First-principles data

Q: What does DD-RSH-CAM give for a H interstitial defect (H_i) in monoclinic HgCdO2 in #12 (remark: The perfect crystal gains by a distortion that a defect or a carrier set off in another calculation, so it is probably unstable at 0 K, and these numbers are for the undistorted form)?
A: The (+/0) donor level above the valence band is 2.80 eV and the donor ionization energy (+/0) is 0.07 eV.

Task: estimate the r²SCAN result for the (0 0 1) face of orthorhombic MgSi2B12 in #62 (MgB6 termination above Si).
Answer: surface energy per unit area 2.81 J/m2